| Crystal | Symmetry | System | Functional | Remark | Shortest distance from H to its first shell of neighbours [Å] | Longest distance from H to its first shell of neighbours [Å] |
|---|---|---|---|---|---|---|
| C$_{7}$H$_{4}$Cl$_{2}$O | P2$_{1}$ | - | HSE06+D3 | - | 1.081 | 1.105 |
| C$_{11}$H$_{7}$N | P2$_{1}$ | - | r2SCAN+D3(BJ) | - | 1.081 | 1.084 |
| C$_{3}$H$_{3}$IN$_{2}$O$_{3}$ | P2$_{1}$/m | - | r2SCAN+D3(BJ) | - | 1.083 | 1.090 |
| C4H10 | P21/c | - | HSE06+D3 | - | 1.091 | 1.096 |
| LiH$_{3}$N$_{3}$C$_{3}$Se$_{3}$Cl | R3m | under an applied pressure of 4 GPa | HSE06+D3 | doubtful: two programs disagree under rev-vdW-DF2 | 1.019 | 1.019 |
| C$_{20}$H$_{8}$N$_{2}$S$_{4}$ | P2$_{1}$/c | - | HSE06+D3 | - | 1.079 | 1.081 |
| C$_{5}$H$_{13}$O$_{3}$P | P2$_{1}$/c | - | r2SCAN+D3(BJ) | - | 1.012 | 1.094 |